| Crystal | System | Theory | Remark | Result |
|---|---|---|---|---|
| α-cristobalite SiO2(101) with 4.9 single silanols per nm² | C atom (in a molecule with no bond to the surface; bonded to 3 H and C) of intact adsorbed MeCHO, coverage 0.61 per nm² | r2SCAN+rVV10 | at best metastable, as a reacted form is lower | bonded C–H distance 1.09 Å; length of the C–C bond 1.48 Å; vertical position with respect to the top non-H surface atom prior to adsorption 1.6 Å |
| amorphous InGaZnO4 (cooled at 3 K/ps) | O atom (neighbours Ga at 1.86 Å (which has 3 O), Zn at 1.95 Å (4 O), Zn at 2.09 Å (5 O), In at 2.27 Å (6 O); 3.51 Å from the defect) at an O vacancy holding one H (charge 0; as H on metal; the missing O was bonded to 1 In, 1 Ga and 1 Zn; nearest metals Ga at 2.0 Å, In at 2.0 Å, Zn at 2.1 Å, Zn at 2.8 Å and Ga at 3.0 Å) | DFT (r2SCAN) | a learned potential made the glass; it may ionize in a larger cell; this form is never the stable one in HSE06 | s-orbital spin population in the atom's PAW sphere 0.005 electrons; p-projected spin density integrated over the atomic PAW sphere 0.035 electrons |